{"compound": "copper chromium disulfide", "space_group": "R3m", "system": "(11-20) face, 5.2 Å film", "method": "DFT (r2SCAN)", "net magnetic moment μ [Bohr magnetons per atom]": 0.8}
{"compound": "cadmium indium selenide", "space_group": "Aem2", "system": "Sn incorporated on the In sublattice (site 1 of 2), 12.5% Sn", "method": "DFT (PBE)", "calculated widest band gap in the vicinity of the Fermi level [eV]": 0.508, "calculated E_LUMO − E_HOMO [eV]": 0.000, "experiment": "undoped CdIn2Se4 (phase not stated): band gap 1.55 eV (298 K)"}
{"compound": "MgMnGe", "space_group": "P4/nmm", "system": "(100) face, 9.7 Å film", "method": "vdW-DF-C09", "remark": "doubtful: it includes the strain energy of another functional's geometry", "E_surf [J/m^2]": 1.7}
{"compound": "Nb3Mo4", "space_group": "C2/m", "method": "DFT (r2SCAN)", "remark": "doubtful: it includes the strain energy of another functional's geometry", "ΔEf [eV/atom]": -0.1}